| Formula | Space group | System | Method | Remark | Result |
|---|---|---|---|---|---|
| Pd2NiGe4 | R-3m | - | r²SCAN+rVV10 | doubtful: it includes the strain energy of another functional's geometry | ΔH_f -0.2 eV atom⁻¹ |
| Mg2Hg4Se5S | P1 | - | r²SCAN | - | speed of sound (shear waves, polycrystal) 1.530 km/s; Debye temperature Θ_D from the average sound velocity 169.5 K |
| CaCu2Al2 | P4/nmm | neutral nitrogen interstitial (N_i), calculated in a cell of 30 atoms | r²SCAN | - | DOS within ~0.4 eV of E_F 0.404 states/eV per atom |
| Hg3S2Se | P3m1 | (11-20) facet, 4.2 Å thick film | r²SCAN | - | γ_surf 0.2 J m⁻² |
| Hf3V2S10 | C2/m | 2D sheet, 2 monolayers | PBEsol+DMFT | - | maximum dynamically screened moment of a d shell in the paramagnetic state 0.894 μB; largest instantaneous d-electron local moment 1.898 μB; quasiparticle mass enhancement 1.681 |
| NiO2 (nickel dioxide) | - | nitrogen incorporated on the oxygen sublattice (NO) in a sheet, sublattice concentration 1/24 | r²SCAN | doubtful | ionisation energy 8.5 eV |
| Sc2AuAl3 | R-3m | neutral antisite aluminum on the scandium sublattice (AlSc), 24-site supercell, all Δμ = 0 relative to the elemental phases | BEEF-vdW | doubtful: it includes the strain energy of another functional's geometry | defect formation enthalpy ΔH_f 1.5 eV |
| antiperovskite Sr3SnO | Pm-3m | - | r²SCAN | - | V/N 27 Å^3/atom |